Calculated properties

Task: estimate the DFT-PBE result for Cs3KSe6 (Cm).
Answer: Cs–neighbour distance averaged over the 8 closest atoms 3.760 angstrom and K–neighbour distance averaged over the 8 closest atoms 3.668 angstrom